According to r2SCAN, O_i in amorphous InGaZnO4 with a low mass density of 5.53 g/cm³ (at a site where it rests at charge 0 as a peroxide ion, with O bonded to Zn at 2.05 Å, Zn at 2.05 Å, Zn at 2.35 Å, and O bonded to Zn at 2.14 Å, In at 2.20 Å, In at 2.26 Å) (remark: a learned potential made the glass; not checked against measurements, and a related check on crystals missed; one site in one model) has a trap level E_t − E_v (0/2-) of 0.57 eV.
At the r²SCAN+rVV10 with HSE06 band edges + a hydrogenic model with r²SCAN's band mass level, an interstitial Al atom in In4AsP3 (space group P-43m) (chemically ordered alloy) (remark: a lower state may be missing) shows a trap level E_t − E_v (+/0) of 1.14 eV and a trap depth E_c − E_t (+/0) of 0.01 eV.
According to r²SCAN with HSE06 band edges, K incorporated on the Si sublattice in 4H-silicon carbide (lattice site of multiplicity 2 and Wyckoff letter a, bonded to 4 C, bond lengths averaging 1.88 Å) (remark: an unsure finite-size correction; the host's gap may be too narrow) has a trap level E_t − E_v (2-/3-) of 2.64 eV and a trap depth E_c − E_t (2-/3-) of 0.50 eV.
At the G0W0 from r²SCAN + r²SCAN relaxation energies level, an interstitial O atom in wurtzite aluminum nitride (space group P63mc) (remark: a lower state may be missing; the host's gap may be too narrow; not converged with the cell's size; not checked against measurements) shows a trap level E_t − E_v (+/0) of 0.96 eV and a trap level E_t − E_v (0/2-) of 3.65 eV.
According to r2SCAN, Ca incorporated on the Hf sublattice in baddeleyite-type hafnium dioxide (lowest-energy structure taken separately for each charge) (remark: a doubtful state; not checked against measurements) has a trap level E_t − E_v (0/2-) of 0.39 eV, a rate of change with pressure of E_T − E_V for the (0/-2) level of 12 meV/GPa and a ∂(E_CBM − ε(0/-2))/∂P of -7 meV/GPa.
According to r2SCAN, an excess Ca atom in non-crystalline AlN (lowest-energy site per supercell, averaged over supercells) (remark: not checked against measurements; a learned potential made the glass; a charge between them is left out, as it didn't stay on the guest) has a trap level E_t − E_v (2+/0) of 1.65 eV.
At the r²SCAN+rVV10 with HSE06 band edges level, an interstitial Cr atom in trigonal tellurium (space group P3121) (remark: an unsure finite-size correction; a lower state may be missing; spin-orbit coupling matters here, and is left out; less sure for a partly filled d or f shell; a charge may not be stable; this method missed its lab check) shows a trap level E_t − E_v (2+/+) of 0.17 eV and a trap depth E_c − E_t (2+/+) of 0.44 eV.
At the DD-RSH-CAM level, S incorporated on the N sublattice in α-silicon nitride (space group P31c) (at the 6c position, 3 × Si at ⟨d⟩ = 1.73 Å) (remark: a charge may not be stable; the carriers may be the host's own; this method missed its lab check) shows a trap level E_t − E_v (3-/4-) of 7.06 eV and a trap depth E_c − E_t (3-/4-) of 0.19 eV.
At the DD-RSH-CAM level, an interstitial Cr atom in rhombohedral barium titanium oxide (remark: a lower state may be missing; less sure for a partly filled d or f shell; this method missed its lab check) shows a trap level E_t − E_v (3+/2+) of 2.07 eV and a trap depth E_c − E_t (3+/2+) of 3.24 eV.
At the DD-r²SCAN level, Si incorporated on the Al sublattice neighboring an Al vacancy in sapphire (aluminium oxide) (lowest-energy structure taken separately for each charge) (remark: not checked against measurements) shows a trap level E_t − E_v (-/2-) of 2.67 eV, a rate of change with pressure of E_T − E_V for the (-1/-2) level of 4 meV/GPa and a ∂(E_CBM − ε(-1/-2))/∂P of 46 meV/GPa.
According to HSE06, Co incorporated on the B sublattice in c-boron nitride (remark: less sure for a partly filled d or f shell; the host's gap may be too narrow; this method missed its lab check) has a trap level E_t − E_v (+/0) of 0.99 eV, a trap depth E_c − E_t (+/0) of 4.80 eV, a trap level E_t − E_v (0/-) of 2.15 eV and a trap depth E_c − E_t (0/-) of 3.64 eV.
According to rev-vdW-DF2, Sn_W in free-standing monolayer 2H-WS2 (remark: such values missed their lab check) has a trap level E_t − E_v (-/2-) of 1.89 eV, a trap depth E_c − E_t (-/2-) of -0.03 eV and an ε(-1/-2) − E_vac of -4.04 eV.
At the dielectric-dependent range-separated hybrid r²SCAN level, Pt vacancy (V_Pt) in an unsupported 1T-PtS2 monolayer (remark: such values missed their lab check) shows a trap level E_t − E_v (2+/+) of -0.17 eV, a trap depth E_c − E_t (2+/+) of 3.33 eV, an ε(+2/+1) − E_vac of -7.44 eV, a trap level E_t − E_v (+/0) of 0.83 eV, a trap depth E_c − E_t (+/0) of 2.33 eV and an ε(+1/0) − E_vac of -6.44 eV.
According to r²SCAN with HSE06 band edges, W incorporated on the Ga sublattice in GaAl7N8 (space group Cm) (chemically ordered alloy) (remark: spin-orbit coupling matters here, and is left out; less sure for a partly filled d or f shell; the host's gap may be too narrow) has a trap level E_t − E_v (2+/+) of 2.27 eV, a trap depth E_c − E_t (2+/+) of 2.96 eV, a trap level E_t − E_v (+/0) of 4.06 eV, a trap depth E_c − E_t (+/0) of 1.17 eV, a trap level E_t − E_v (0/-) of 4.72 eV and a trap depth E_c − E_t (0/-) of 0.51 eV.
At the HSE06 + a hydrogenic model with r²SCAN's band mass level, B incorporated on the Ge sublattice in GeSi3 (space group P-4m2) (chemically ordered alloy) (remark: this method missed its lab check) shows a trap level E_t − E_v (0/-) of 0.03 eV and a trap depth E_c − E_t (0/-) of 0.90 eV.
According to HSE06, As incorporated on the O sublattice in α-gallia (space group R-3c) (remark: a charge may not be stable; the host's gap may be too narrow; not checked against measurements) has a trap level E_t − E_v (5+/4+) of 2.38 eV, a trap depth E_c − E_t (5+/4+) of 2.25 eV, a trap level E_t − E_v (4+/3+) of 2.60 eV and a trap depth E_c − E_t (4+/3+) of 2.03 eV.
According to r2SCAN, F incorporated on the O sublattice neighboring N incorporated on the O sublattice in HfZrO4 (HZO) (space group Pc) (ordered alloy, lowest-energy configuration for each charge state) (remark: one charge would lose its carrier to a band; not checked against measurements) has a trap level E_t − E_v (0/-) of 4.53 eV, a rate of change with pressure of E_T − E_V for the (0/-1) level of 17 meV/GPa and a ∂(E_CBM − ε(0/-1))/∂P of -4 meV/GPa.
According to HSE06, interstitial H next to interstitial O in bixbyite In2O3 (space group Ia-3) (in its lowest form at each charge) (remark: the pair may not be bound; not checked against measurements) has a trap level E_t − E_v (2+/+) of 0.57 eV, a rate of change with pressure of E_T − E_V for the (+2/+1) level of -16 meV/GPa and a ∂(E_CBM − ε(+2/+1))/∂P of 53 meV/GPa.
At the r²SCAN with HSE06 band edges level, Ag incorporated on the Zr sublattice in m-zirconium oxide (remark: less sure for a partly filled d or f shell; a charge may not be stable; the host's gap may be too narrow) shows a trap level E_t − E_v (+/0) of 0.98 eV, a trap depth E_c − E_t (+/0) of 4.23 eV, a trap level E_t − E_v (0/-) of 1.10 eV and a trap depth E_c − E_t (0/-) of 4.11 eV.
According to r²SCAN with HSE06 band edges, interstitial Pt in anatase TiO2 (space group I41/amd) (remark: a lower state may be missing; spin-orbit coupling matters here, and is left out; less sure for a partly filled d or f shell; an unsure finite-size correction; the carriers may be the host's own; a charge may not be stable; the host's gap is unsure) has a trap level E_t − E_v (5+/4+) of 0.44 eV and a trap depth E_c − E_t (5+/4+) of 3.19 eV.
According to HSE06, interstitial As in MgAl2O4 spinel (space group Fd-3m) (remark: a lower state may be missing; the host's gap may be too narrow; this method missed its lab check) has a trap level E_t − E_v (0/-) of 5.04 eV and a trap depth E_c − E_t (0/-) of 2.14 eV.
At the DD-r²SCAN level, O incorporated on the P sublattice neighboring an interstitial H atom in cubic gallium(III) phosphide (lowest-energy structure taken separately for each charge) (remark: not checked against measurements) shows a trap level E_t − E_v (2+/0) of 0.52 eV, a rate of change with pressure of E_T − E_V for the (+2/0) level of -52 meV/GPa and a ∂(E_CBM − ε(+2/0))/∂P of 34 meV/GPa.
At the DD-RSH-CAM level, Al incorporated on the Mo sublattice in rhombohedral molybdenum(IV) sulfide (remark: the carriers may be the host's own; this method missed its lab check) shows a trap level E_t − E_v (0/-) of 0.27 eV, a trap depth E_c − E_t (0/-) of 1.11 eV, a trap level E_t − E_v (-/2-) of 0.76 eV and a trap depth E_c − E_t (-/2-) of 0.63 eV.
According to DD-RSH-CAM, Cr on Al's site in YAl3N4 (space group Cm) (an ordered alloy, on the 2a site with 4 N neighbours at a mean 1.95 Å) (remark: less sure for a partly filled d or f shell; this method missed its lab check) has a trap level E_t − E_v (+/0) of 1.65 eV, a trap depth E_c − E_t (+/0) of 2.62 eV, a trap level E_t − E_v (0/-) of 2.98 eV and a trap depth E_c − E_t (0/-) of 1.29 eV.
According to DD-RSH-CAM, Re at a substitutional site in diamond (carbon) (remark: not converged with the cell's size; spin-orbit coupling matters here, and is left out; less sure for a partly filled d or f shell) has a trap level E_t − E_v (0/-) of 3.32 eV and a trap depth E_c − E_t (0/-) of 2.23 eV.
According to DD-PBE0 on r²SCAN geometries, a single Al impurity atom in amorphous BN with sp² bonding (lowest-energy site per supercell, averaged over supercells) (remark: not checked against measurements; the glass is a bond-switching model; a charge between them is left out, as it didn't stay on the guest) has a trap level E_t − E_v (3+/+) of 0.37 eV.
At the r2SCAN level, Ni incorporated on the Si sublattice in zinc-blende SiGe (space group F-43m) (atomically ordered alloy, net magnetization 1 μB/cell (q = -1), 2 μB/cell (q = -2)) (remark: the spin is unsure; this method missed its lab check) shows a trap level E_t − E_v (-/2-) of 0.63 eV and a trap depth E_c − E_t (-/2-) of 0.15 eV.
At the r2SCAN level, a Ga vacancy in wurtzite gallium(III) nitride (lowest-energy structure taken separately for each charge) (remark: the spin is unsure; not checked against measurements) shows a trap level E_t − E_v (+/0) of 0.02 eV, a rate of change with pressure of E_T − E_V for the (+1/0) level of -21 meV/GPa and a ∂(E_CBM − ε(+1/0))/∂P of 56 meV/GPa.
At the HSE06 level, Hf vacancy (V_Hf) in an unsupported 1T-HfSe2 monolayer (remark: such values missed their lab check) shows a trap level E_t − E_v (0/2-) of 1.02 eV, a trap depth E_c − E_t (0/2-) of 0.34 eV and an ε(0/-2) − E_vac of -5.12 eV.
According to r2SCAN, O interstitial in amorphous Ga-Zn-O (Ga:Zn = 1:5) (at a site where it relaxes in charge state 0 to a peroxide ion, with O–Zn bonds of 1.99 and 2.02 Å on one O and 2.05 and 2.12 Å on the other) (remark: a learned potential made the glass; not checked against measurements, and a related check on crystals missed; one site in one model) has a trap level E_t − E_v (0/2-) of 0.31 eV.
At the DD-RSH-CAM + a hydrogenic model with r²SCAN's band mass level, an interstitial Ag atom in zinc-blende indium(III) phosphide (space group F-43m) (remark: a lower state may be missing; less sure for a partly filled d or f shell; this method missed its lab check) shows a trap level E_t − E_v (+/0) of 1.45 eV and a trap depth E_c − E_t (+/0) of 0.00 eV.
When Si (Fd-3m) is measured, the defect level above the valence band is 0.73 eV (for Te, double donor, Te+/Te2+ (A-center), optical threshold, approximate, photo-ESR) and the defect level below the conduction band is 0.41 eV (for Te, double donor, singly ionized Te+, substitutional). According to HSE06, Te at a substitutional site in diamond cubic silicon (remark: a less sure level) has a trap level E_t − E_v (2+/+) of 0.67 eV and a trap depth E_c − E_t (2+/+) of 0.47 eV.